Computed values

Compound  Space group  Theory  VB1–VB2 splitting [eV]
orthorhombic SrMgGe  Pnma, orthorhombic  DFT-r2SCAN  0.00
monoclinic C<sub>4</sub>H<sub>8</sub>AgNO<sub>4</sub>S<sub>2</sub>  P2<sub>1</sub>/c, monoclinic  r2SCAN+rVV10  0.00
tetragonal Cu<sub>2</sub>HgSiS<sub>4</sub>  I-42m, tetragonal  DFT-r2SCAN  0.00
monoclinic SrHg<sub>2</sub>O<sub>2</sub>Cl<sub>2</sub>  P2<sub>1</sub>/c, monoclinic  DFT-r2SCAN  0.00
monoclinic Y(SH)S  P2<sub>1</sub>/m, monoclinic  DFT-r2SCAN  0.11
monoclinic Cu<sub>2</sub>Ga<sub>2</sub>TeS<sub>3</sub>  C2, monoclinic  DFT-r2SCAN  0.04
monoclinic Rb<sub>3</sub>Pm<sub>2</sub>HoTe<sub>6</sub>  C2/m, monoclinic  r2SCAN+rVV10  0.00
ferroelectric orthorhombic HfO<sub>2</sub>  -  DFT-r2SCAN  0.03